Crystal; Space group; Case; Theory; Remark; Formation energy from the elements [eV per atom]
Pt2PdSe6; P-31m; two-dimensional (2D) nanosheet, 1-layer; PBEsol; doubtful: it includes the strain energy of another functional's geometry; -0.31